Task: estimate the DFT-LDA result for a 2D slab of BiAsSe$_2$Te (parallel bilayer, Te-on-Se stacking) (remark: doubtful).
Answer: ionization energy 5.72 eV

Q: What does rev-vdW-DF2 give for a 2D slab of GeBi$_2$Te$_4$ (180°-twisted bilayer with Te directly above non-interfacial Te) (remark: doubtful)?
A: The ionization energy is 5.04 eV.

Task: estimate the optB88-vdW result for a 2D slab of plumbous bromide (PbBr$_2$).
Answer: ionization energy 7.25 eV

Task: estimate the PBEsol+D3(BJ) result for a sheet of GaSe (two layers, turned 180°, Se over a hollow).
Answer: ionization energy 5.39 eV

Task: estimate the HSE06@PBE result for a 2D slab of platinic oxide (PtO$_2$) (180°-twisted bilayer with O directly above non-interfacial O).
Answer: ionization energy 8.16 eV

Q: What does HSE06@PBE give for a sheet of MoTe2 (two layers, turned 180°, Te over Te)?
A: The ionization energy is 4.97 eV.

Task: estimate the r²SCAN result for a 2D slab of stannic sulfide (SnS$_2$) (180°-twisted bilayer with S directly above non-interfacial S).
Answer: ionization energy 7.03 eV

Task: estimate the PBE+D3(BJ) result for a 2D slab of InGaS$_2$ (remark: doubtful).
Answer: ionization energy 6.20 eV

Q: What does PBE+D3(BJ) give for a 2D slab of WSeTe (180°-twisted bilayer with Te in the hollow position) (remark: doubtful)?
A: The ionization energy is 5.25 eV.

Q: What does PW91 give for a 2D slab of SnBiSbTe$_4$ (parallel-stacked bilayer with Te directly above non-interfacial Te) (remark: doubtful)?
A: The ionization energy is 4.66 eV.

Task: estimate the PBE+D3(BJ) result for a 2D slab of SnZnTe$_2$ (bilayer, 0° twist, Te at the hollow site) (remark: doubtful).
Answer: ionization energy 5.60 eV

Q: What does PBE+D4 give for a 2D slab of indium(II) selenide (InSe) (2L, θ = 180°, Se atop In)?
A: The ionization energy is 5.66 eV.

Task: estimate the DFT-LDA result for a 2D slab of boron antimonide (BSb) (parallel bilayer, Sb-on-B stacking) (remark: doubtful).
Answer: ionization energy 4.86 eV

Task: estimate the DFT-LDA result for a sheet of PtSe2 (two layers, turned 180°, Se over a deeper Se) (remark: doubtful).
Answer: ionization energy 5.10 eV

Q: What does HSEsol give for a 2D slab of zirconium disulphide (ZrS$_2$) (parallel-stacked bilayer with S directly above non-interfacial S)?
A: The ionization energy is 6.95 eV.

Task: estimate the PBE+D3(BJ) result for a 2D slab of PtSSe (parallel bilayer, S-on-Se stacking) (remark: doubtful).
Answer: ionization energy 4.98 eV

Task: estimate the rSCAN result for a 2D slab of Bi$_2$Te$_2$Se (parallel-stacked bilayer, Te on top of Te).
Answer: ionization energy 5.40 eV

Task: estimate the r²SCAN+D3(BJ) result for a 2D slab of Al$_2$TeSe (remark: doubtful).
Answer: ionization energy 5.45 eV

Task: estimate the r²SCAN+rVV10 result for a 2D slab of GeSb$_2$Se$_4$ (remark: doubtful).
Answer: ionization energy 4.98 eV

Task: estimate the PBE+D3(BJ) result for a 2D slab of InSbTe$_3$ (parallel-stacked bilayer with Te directly above non-interfacial Te) (remark: doubtful).
Answer: ionization energy 4.50 eV

Task: estimate the PBE+D3(BJ) result for a 2D slab of indium(II) sulfide (InS) (180°-twisted bilayer with S in the hollow position).
Answer: ionization energy 6.07 eV

Task: estimate the PBE+D3(BJ) result for a 2D slab of InSbSe$_2$Te (remark: doubtful).
Answer: ionization energy 5.63 eV

Q: What does HSE give for a 2D slab of indium(II) telluride (InTe) (180°-twisted bilayer, Te-on-Te stacking)?
A: The ionization energy is 5.57 eV.

Task: estimate the SCAN result for a 2D slab of gallium monosulfide (GaS) (180°-twisted bilayer with S in the hollow position).
Answer: ionization energy 6.18 eV

Q: What does r²SCAN+rVV10 give for a 2D slab of MnBi$_2$Te$_4$?
A: The ionization energy is 4.96 eV.

Task: estimate the r²SCAN result for a 2D slab of ScBiSe$_2$Te (parallel bilayer, Te-on-Sc stacking) (remark: doubtful).
Answer: ionization energy 6.53 eV

Q: What does DFT-LDA give for a 2D slab of InGaSSe (bilayer, 0° twist, S at the hollow site) (remark: doubtful)?
A: The ionization energy is 5.50 eV.

Q: What does HSE give for a 2D slab of InGaSe$_2$ (remark: doubtful)?
A: The ionization energy is 6.36 eV.

Task: estimate the GGA-PBE result for a 2D slab of GST-124 (GeSb$_2$Te$_4$) (remark: doubtful).
Answer: ionization energy 4.30 eV

Task: estimate the PBE+D3(BJ) result for a 2D slab of WSSe (bilayer, 0° twist, Se at the hollow site) (remark: doubtful).
Answer: ionization energy 5.63 eV

Task: estimate the HSEsol result for a 2D slab of tungsten(IV) sulfide (WS$_2$) (180°-twisted bilayer with S in the hollow position).
Answer: ionization energy 5.72 eV

Q: What does PBE+D3(BJ) give for a 2D slab of magnesium diiodide (MgI$_2$)?
A: The ionization energy is 6.34 eV.